Simulation summary

Compound & Case & Method & Remark & Minimum energy thermochemically required for the reaction at 0 K [eV] \\
\hline
the gas-phase dissociative electron attachment e⁻ + BBr2I → BBr2 + I⁻ & - & r2SCAN-D4//ωB97X-D3(BJ) & not checked against measurements & 0.25 \\
gas-phase DEA channel SnF$_{4}$(CO) + e⁻ → SnF$_{3}$(CO)⁻ (as loosely bound fragments) + F & - & r2SCAN-D4//ωB97X-D3(BJ) & not checked against measurements & 0.63 \\
PH$_{2}$⁻ + F dissociation channel of electron attachment to an isolated PH$_{2}$F molecule & - & CCSD(T)//ωB97X-D3(BJ) & not checked against measurements & 3.49 \\
the gas-phase dissociative electron attachment e⁻ + BF3(py) → BF2(py)⁻ + F & py: pyridine & r2SCAN-D4//ωB97X-D3(BJ) & not checked against measurements & 5.31 \\
electron-impact dissociative attachment of AlF$_{2}$Br gas forming AlF$_{2}$ and Br⁻ & - & r2SCAN-D4//ωB97X-D3(BJ) & not checked against measurements & 0.90 \\
the gas-phase ion-pair formation e⁻ + C2HF5 → C2F5⁺ + H⁻ + e⁻ & parent molecule: pentafluoroethane & PBE0-D3(BJ)//ωB97X-D3(BJ) & not checked against measurements & 12.88 \\
electron-impact ion-pair formation from gas-phase TaO$_{2}$ giving TaO⁺ and O⁻ & - & CCSD(T)//ωB97X-D3(BJ) & not checked against measurements & 13.26 \\
electron-impact ion-pair formation from gas-phase Mo(O)H$_{2}$ giving Mo(O)H⁺ and H⁻ & - & B2GP-PLYP-D3(BJ)//ωB97X-D3(BJ) & not checked against measurements & 10.19 \\
gas-phase dissociative electron attachment e⁻ + n-C3F7 → C2F5 + CF2⁻ & parent molecule: heptafluoropropyl radical & PBE0-D3(BJ)//ωB97X-D3(BJ) & not checked against measurements & 2.10 \\
CF$_{3}$⁻ + CF$_{3}$CFC(O)CF$_{3}$ fragmentation channel in DEA to gaseous C$_{5}$F$_{10}$O & parent molecule: perfluoro(3-methyl-2-butanone) & ωB97M-V//ωB97X-D3(BJ) & not checked against measurements & 1.58 \\
gas-phase DI channel e⁻ + HC$_{3}$N → 2e⁻ + NCCC⁺ + H & parent molecule: cyanoacetylene & B2GP-PLYP-D3(BJ)//ωB97X-D3(BJ) & this method's mean absolute error is over its lab check's limit; spin-contaminated & 17.62 \\
gas-phase ion-pair formation e⁻ + C5Me5H → C9H13⁺ (SMILES CC1=C(C)C(C)=C(C)[CH]1) + CH3⁻ + e⁻ & parent molecule: pentamethylcyclopentadiene & PBE0-D3(BJ)//ωB97X-D3(BJ) & not checked against measurements; a ground state's spin is unsure & 9.84 \\